formula	symmetry	method	electron band mass [m0]
TiFe4Si3	P4/mmm, no. 123	DFT (r2SCAN)	2.80
NiBr2	R-3m, no. 166	r²SCAN+U+rVV10	3.00
ordered CaSn0.5Ge0.5Se2	P2/m, no. 10	r²SCAN+rVV10	0.28
orthorhombic perovskite PrRhO3	-	DFT (r2SCAN)	2.20